Crystal, Case, Functional, Remark, Transition level above valence band of amorphous La2O3 (+2/+1) [eV]
an O vacancy near the interface of amorphous La2O3 on amorphous SiO2, 1.8 Å into the amorphous La2O3 from interface 1, r²SCAN, one site in one model; one charge is only metastable; the glass itself may hold the carrier; the defect moves or rebonds away from this site; a nearby site is lower; a lower state of another sort isn't counted; a lower structure may be missing; the same calculation in HSE06 missed its lab check, 3.79